First-principles data

Within DFT-r2SCAN, Cs2(AsF6)F in P4/nmm is found to have a volume of 21 Å³ per atom. Within HSEsol, Rb2CuP3S9 in P1 is found to have a formation energy of -0.6 eV per atom. Within r2SCAN+rVV10, Pb2O(OH)I in C2/m is found to have a density of 6.38 g/cm³, an energy above competing phases of 116 meV/atom and a cohesive energy of 3.64 eV/atom. Ta5Si3N in P63/mcm was studied in DFT-PBE, where its net magnetic moment equals 0.0 μB per atom. K2RuNbO6 in R-3 was studied in DFT-r2SCAN, where its largest atomic moment equals 1.37 μB, its magnetisation equals 0.00 T and its lead of parallel spins over the best other order equals -245 meV per magnetic atom. Within PBE linear response, MnNi4In in F-43m (transition: Curie) is found to have a Curie-Weiss temperature by linear response of 730 K and a magnon bandwidth by linear response of 91 meV. LaEu2Pd4As4 in Pmmm was studied in the free ion's multiplets, where its free f ion's effective moment at 300 K equals 7.9 μB. LuThPt in Fmmm was studied in DFT-r2SCAN, where its formation energy equals -0.8 eV per atom.